Simulation summary

| Compound | Case | Theory | Remark | Energy change from the bare film (per pair of charges put on the faces, taking up H2O, negative if favorable) [eV] |
|---|---|---|---|---|
| freestanding (011)-oriented ZrO2 thin film 12 cation layers thick, cut from the ferroelectric orthorhombic Pca2_1 phase | Ps along c, 1 × (OH⁻ on the + face, H⁺ on the − face) adsorbed per cell of area 38 Å² | LDA on r2SCAN+rVV10 geometries | not checked against measurements; the bare film is only metastable | -3.912 |